First-principles data

[HISS] near-interface H interstitial at coherently strained Al₀.₂₅Ga₀.₇₅N on GaN(0001), 5.0 Å into the Al0.25Ga0.75N from interface 1, the Ga face, (0001), of GaN against Al0.25Ga0.75N, bonded to 1 Ga + 1 N at charge +1, bonded to 1 Al + 2 Ga at charge -1 (remark: one site in one model; one charge is only metastable; the same calculation in HSE06 missed its lab check): transition level above valence band of GaN (+1/0) = 4.26 eV
[harmonic transition-state theory on optB88-vdW//rev-vdW-DF2] decomposition of adsorbed CH₃N to adsorbed CH₃ and adsorbed N on silicon-terminated TiSi(210) (indexed with b < c < a) (remark: the same calculation in rev-vdW-DF2 missed its lab check on barriers): log10 of the forward rate constant in s⁻¹ (200 °C) = -3.3, log10 of the forward rate constant in s⁻¹ (300 °C) = -0.4, log10 of the forward rate constant in s⁻¹ (400 °C) = 1.7, log10 of the backward rate constant in s⁻¹ (300 °C, per site at unit coverages) = 0.9
[RPBE//rev-vdW-DF2] conversion of adsorbed RhCl(PF₃)₂ and adsorbed hydrogen into adsorbed Rh(PF₃)₂ and adsorbed HCl on Rh(211) (remark: a bond is so stretched that an adsorbate may be little more than its pieces; freeing the products takes more than this barrier; the barrier may be far too high, as the path may not begin at the reactant's lowest pose; probably too high; only an estimate, as no saddle converged; a reactant or product has no intact minimum): activation barrier from the separately adsorbed reactants = 0.95 eV
[LAK on r2SCAN geometries] amorphous In-Zn oxide (In:Zn = 2:1), O atom (bonded to 3 In and 1 Zn at 1.98 to 2.22 Å), defect-free, quenched sample 2 (remark: such values missed their lab check; a learned potential made the glass): quadrupole coupling C_Q of ¹⁷O = -1.63 MHz
[HSE06] monoclinic As₂Se₃, As-site In (In(As)), occupying 4e with 3 Se neighbours at an average 2.42 Å: distance from the In atom to its nearest neighbour, Se (charge 0) = 2.55 Å, displacement of the In atom from the lattice site (charge 0) = 0.41 Å, distance from the In atom to its nearest neighbour, Se (charge -1) = 2.65 Å, displacement of the In atom from the lattice site (charge -1) = 0.10 Å, distance from the In atom to its nearest neighbour, Se (charge -2) = 2.78 Å, displacement of the In atom from the lattice site (charge -2) = 0.49 Å
[r²SCAN] N dangling bond (backed by two Ga and one Al) with added H near the interface of SiO2 on the polar faces of Al0.25Ga0.75N, distance from interface 2 1.1 Å, within Al₀.₂₅Ga₀.₇₅N, (0001̄) N-face in contact with SiO₂ (remark: one site in one model; a lower structure may be missing; not checked against measurements): binding energy (positive if bound) relative to a free H atom (charge 0 before and after) = 4.90 eV, binding energy (positive if bound) relative to a free H atom (Fermi level at the VBM of Al0.25Ga0.75N) = 4.90 eV, binding energy (positive if bound) relative to a free H atom (Fermi level at mid-gap of Al0.25Ga0.75N) = 4.69 eV, binding energy (positive if bound) relative to a free H atom (Fermi level at the CBM of Al0.25Ga0.75N) = 3.24 eV
[r2SCAN+rVV10] polar orthorhombic (Pca2_1) Hf₀.₅Zr₀.₅O₂, Gd on 3.12% of cation sites, Sc on 3.12% of cation sites, compensating O vacancies on 1.56% of O sites, zero external stress, random alloy modelled by one Hf₁₅Zr₁₅GdScO₆₃ SQS (remark: not checked against measurements): lattice constant a = 5.252 Å, lattice constant b = 5.047 Å, lattice constant c = 5.083 Å
[CCSD(T)//ωB97X-D3(BJ)] electron-induced dipolar dissociation of gaseous ZrOCl₂ into Cl⁻ and ZrOCl⁺ (remark: not checked against measurements): thermochemical threshold energy at 0 K = 8.71 eV
[PBEsol] B-substituted wurtzite Al₀.₆₇Sc₀.₃₃N (16.7% cation-site substitution), (0001) thin film, in-plane biaxial strain -2%, one Al₂₄Sc₁₆B₈N₄₈ quasirandom supercell, homogeneous ferroelectric switching along the path through the planar h-BN-like configuration (remark: not checked against measurements): switching barrier = 264.6 meV per formula unit, energy of the reversed state relative to the start, with the dopants left in place = 29.9 meV per formula unit
[DD-RSH-CAM] ferroelectric LiNbO3 (space group R3c), Mg on Li's site (remark: a further charge may be stable; this method missed its lab check): highest stable charge = 1 e, lowest stable charge = 0.00 e
[rev-vdW-DF2] Al₃Ti(110)-Al surface carrying an atomic N adlayer, simulation cell of 1.4 nm² in the surface plane (remark: the surface itself rearranges; may be far too high, as forms that rebuild the surface were set aside): work function (12.9 per nm²) = 4.16 eV, work function (15.0 per nm²) = 4.85 eV
[rev-vdW-DF2] 2×1-reconstructed (100) face of silicon with one fluorine atom chemisorbed on every dimer atom, band of the Si-F stretch of F bonded to Si (8 modes per cell), lateral cell size 1.2 nm²: mean length of the stretching bonds = 1.622 Å
[harmonic transition-state theory on RPBE//rev-vdW-DF2] the reaction SiH3SiH2SiH2* → SiH3SiH2* + SiH2* on Si-terminated CoSi2(111) (remark: a bond is so stretched that an adsorbate may be little more than its pieces): log10 of the backward rate constant in s⁻¹ (300 °C, per site at unit coverages) = 3.3
[optB88-vdW//rev-vdW-DF2] Ta(NH₃)F₃(ads) → TaF₃(ads) + NH₃(ads) on ε-TaN(101̄1) (N termination) (remark: this method puts whole depositions too far uphill): reaction energy (each species adsorbed separately) = -0.64 eV
[HSE06 band edges on the r2SCAN+rVV10 line-up] wurtzite Al₀.₆₇Sc₀.₃₃N(0001) capacitor with short-circuited Pt(111) electrodes, 8 cation planes thick, ordered alloy with zigzag chains of the rarer cation, fcc Pt strained to fit the film, abrupt single-domain model, with 1/3 N removed and 1/3 O added for each outermost cation at its top interface, polarized away from the top interface (remark: this method missed its lab check): electron barrier (interface that the polarization points away from) = 2.35 eV, electron barrier (interface that the polarization points toward) = 2.55 eV, hole barrier (interface that the polarization points away from) = 1.91 eV, hole barrier (interface that the polarization points toward) = 1.72 eV
[RPBE//rev-vdW-DF2] reaction Cu(acac)2* → Cu(acac)* + acac* on Al-terminated θ-CuAl2(001) precovered with 2.7 C2H5 per nm², 1.83 nm² cell, acac: acetylacetonate (remark: the saddle has no imaginary mode on a rigid slab; the surface itself rearranges; the clean surface's value is doubtful; it binds differently on the clean surface): energy of the transition state less that on the clean surface, both relative to the gas = 0.81 eV
[LDA] polar Pca2₁ phase of ZrO₂ with 12.5 cat.% Sc and 12.5 cat.% Nb, zero stress, single Zr₂₄Sc₄Nb₄O₆₄ SQS, single domain, axis 1 ∥ long axis, axis 3 ∥ P (fluorite reference) (remark: not checked against measurements): elastic constant C44 = 84 GPa, elastic constant C55 = 90 GPa, elastic constant C66 = 127 GPa
[ωB97X-D3(BJ)] gaseous CrOCl2, name: dichlorooxochromium: harmonic wavenumber (mode 1 of 6 in ascending order) = 118 cm-1, harmonic wavenumber (mode 2 of 6 in ascending order) = 138 cm-1, harmonic wavenumber (mode 3 of 6 in ascending order) = 220 cm-1, harmonic wavenumber (mode 4 of 6 in ascending order) = 415 cm-1, harmonic wavenumber (mode 5 of 6 in ascending order) = 512 cm-1, harmonic wavenumber (mode 6 of 6 in ascending order) = 1150 cm-1
[r2SCAN with semicore states] amorphous InGaZnO4 (cooled at 270 K/ps), In atom (bonded to 5 O at 2.04 to 2.27 Å), defect-free, quenched sample 3 (remark: such values missed their lab check, which had only other elements; a learned potential made the glass; the sign means little, as η is near 1): quadrupole coupling C_Q of ¹¹⁵In = 290 MHz
[one-shot HSE06 on r2SCAN+rVV10 orbitals and geometries] slab model of the tetragonal ZrO₂ (110) surface (P42/nmc, free-standing, 8 cation layers), indices referred to a 3.6 × 3.6 × 5.2 Å cell, in-plane lattice parameters optimized, as-cut areas used, clean surfaces (remark: not checked against measurements): surface energy (mean of both faces) = 1.56 J/m2, energy relative to the bulk monoclinic (P21/c) phase = 419.5 meV per cation, energy of the crystal that it was cut from relative to the bulk monoclinic (P21/c) phase = 96.6 meV per cation
[r2SCAN+rVV10] 2,3-dimethyl-1,3-butadiene adsorbed on bare Cu(111), non-dissociative adsorption, θ = 1.14 nm⁻²: net Bader charge on the adsorbate = -0.33 e, work function change on adsorption = -1.22 eV
[HSE06] O vacancy next to 2 substitutional N on 2 neighboring O sites, near the interface of amorphous Al₂O₃ on amorphous InGa₃Zn₂O₈, in the amorphous Al₂O₃, 0.7 Å away from interface 1 (remark: one site in one model): net spin moment (charge state +3) = 1 μB, largest Hirshfeld spin of one atom, on N (charge state +3) = 0.54 μB
[r²SCAN] In-Ga-O in the amorphous phase (In:Ga at. ratio 3:1), In atom (bonded to 6 O; 3.85 Å from the defect) at an O vacancy holding two H (charge +2; as one H on metal and a hydroxyl; the missing O was bonded to 2 In and 2 Ga; nearest metals Ga at 2.0 Å, In at 2.2 Å, Ga at 2.2 Å, In at 2.7 Å and Ga at 3.4 Å) (remark: not checked against measurements; a learned potential made the glass; without the cell's charged background, about 0.2 eV higher per unit of positive charge; with the core hole its sign may differ): initial-state In 1s binding-energy shift (relative to its element's mean in the defect-free film) = 0.56 eV, initial-state In 1s binding-energy shift (relative to the same atom without the defect) = 0.12 eV
[PBEsol] tetragonal (P42/nmc) ZrO2 with Mo on 12.5% of the cation sites and compensating vacancies on 6.25% of the cation sites, stress-free, one quasi-random Zr26Mo4O64 cell (remark: the same calculation in r2SCAN+rVV10 missed its lab check; the tetragonal cell is distorted, and is tetragonal only on average): energy relative to the polar Pca21 phase = -6.5 meV per formula unit
[ωB97M-V//ωB97X-D3(BJ)] gas-phase dissociation SnCp2 → SnCp + Cp (remark: not checked against measurements): bond dissociation energy at 0 K = 2.72 eV
[DD-RSH-CAM] ScAl7N8 (space group Cm), As on N's site, an ordered alloy, on the 2a site with 4 Al neighbours at a mean 1.94 Å: distance from the As atom to its nearest neighbour, N (charge +6) = 1.83 Å, displacement of the As atom from the lattice site (charge +6) = 1.48 Å, distance from the As atom to its nearest neighbour, Al (charge +1) = 2.32 Å, displacement of the As atom from the lattice site (charge +1) = 0.09 Å, distance from the As atom to its nearest neighbour, Al (charge 0) = 2.29 Å, displacement of the As atom from the lattice site (charge 0) = 0.07 Å
[ωB97X-D3(BJ)] the transition state of the gas-phase ligand exchange SiCl(CH3)3 + BH3 → SiHCl(CH3)2 + BH2CH3, singlet path: Si-C distance (breaking bond) = 2.39 Å, Si-C Mayer bond order (breaking bond) = 0.32, B-H distance (breaking bond) = 1.25 Å, B-H Mayer bond order (breaking bond) = 0.47, Si-H distance (forming bond) = 1.66 Å, Si-H Mayer bond order (forming bond) = 0.45
[RPBE] NiAl (CsCl prototype), Σ3 (111)[11̄0] symmetric tilt grain boundary, Zr on Ni site, area per solute atom of 0.57 nm² (remark: not checked against measurements): Rice-Wang change in the work of separation per solute atom (negative if embrittling) (solute at its most stable site on either fracture surface) = -0.94 eV
[r2SCAN + Boltzmann transport with a constant relaxation time] BiO₄Pd₂ (space group P1̄), r²SCAN geometry, a < b < c setting (remark: this method missed its lab check on Hall coefficients for a constant mean free path; it has a gap, or nearly one, in some functional, so may be no metal; a component's sign depends on the scattering that is assumed; so anisotropic that a polycrystal's value can lie far from the mean): ordinary weak-field Hall coefficient at 295 K (negative if electron-like) (averaged over directions) = -28.3 ×10⁻¹⁰ m³/C
[HSE06 (partly with r2SCAN force constants) + T-matrix and Boltzmann transport] wurtzite OZn, Zn-site Ta (Ta(Zn)), q = +3, defect density 1×10²⁰ cm⁻³, without phonon-carrier scattering (remark: the same calculation in r2SCAN missed its lab check on dopants that give free carriers; the defect's scattering is probably a little low): lattice thermal conductivity at 300 K (perpendicular to c) = 23.0 W/(m K), lattice thermal conductivity at 300 K (along c) = 21.7 W/(m K)
[r2SCAN+rVV10//rev-vdW-DF2] Si₂ adsorbed on Si-terminated t-WSi₂(112) (remark: the same calculation in rev-vdW-DF2 missed its lab check; the surface itself rearranges): formation energy (against SiH4(g) and H2(g)) = -0.36 eV
[HISS] V_O in amorphous In-Zn-O (In:Zn = 5:1 at. ratio), structure 1, 174 atoms per cell, E_F = E_C, μ = ½E(O₂) (remark: a learned potential made the glass; not checked against measurements): formation energy at the most stable site (charge +2) = 2.28 eV, formation energy at the most stable site (charge 0) = 2.24 eV